First-principles data

wurtzite-type Zn0.67Mg0.33O containing Zr at 2.08% of cation sites and charge-balancing cation vacancies at 2.08% of cation sites, single-domain, fully relaxed Zn30Mg16ZrO48 supercell, one special quasi-random structure by HSE (remark: not checked against measurements) → stress-form piezoelectric constant (e33) 1.60 C/m2, stress-form piezoelectric constant (e31) -0.51 C/m2, stress-form piezoelectric constant (e15) -0.37 C/m2, effective piezoelectric stress coefficient e31,f of a clamped film -1.49 C/m2
polar orthorhombic (Pca21) ZrO2 with Sr on 3.12% of the cation sites and compensating vacancies on 1.56% of the O sites, (111) film at 0% biaxial strain, one quasi-random Zr31SrO63 cell, single domain, axis 1 the long one and 3 along the polarization as counted from fluorite by r²SCAN (remark: not checked against measurements) → stress-form piezoelectric constant (e33) -1.40 C/m2, stress-form piezoelectric constant (e31) -1.74 C/m2, stress-form piezoelectric constant (e32) -1.94 C/m2, stress-form piezoelectric constant (e15) -0.30 C/m2, stress-form piezoelectric constant (e24) 0.65 C/m2
Pca2_1 HfO2:(Y,Gd) with 6.25% Y and 6.25% Gd on the cation sublattice and 3.12% charge-compensating V_O on the O sublattice, fully relaxed, one Hf28Y2Gd2O62 special quasirandom structure (SQS), single-domain, x_1 along the long axis and x_3 along P, with P referenced to fluorite by HSE (remark: not checked against measurements) → stress-form piezoelectric constant (e33) -0.75 C/m2, stress-form piezoelectric constant (e31) -0.80 C/m2, stress-form piezoelectric constant (e32) -1.04 C/m2, stress-form piezoelectric constant (e15) 0.01 C/m2, stress-form piezoelectric constant (e24) 0.55 C/m2
In-substituted wurtzite GaN (33.3% cation-site substitution), (0001) film, biaxial strain ε = -3%, one Ga32In16N48 quasirandom cell, no domain walls by r2SCAN+rVV10 (remark: not checked against measurements) → stress-form piezoelectric constant (e33) 0.61 C/m2, stress-form piezoelectric constant (e31) -0.78 C/m2, stress-form piezoelectric constant (e15) -0.54 C/m2, effective piezoelectric stress coefficient e31,f of a clamped film -0.96 C/m2